Formula, Space group, Case, Functional, H adsorption potential (RPBE) [V], Electrosorption valency of H (RPBE)
cubic RhPdZn₂, Fm3̄m, "pH: 0, face: (1 1 0)", RPBE, 0.11, 1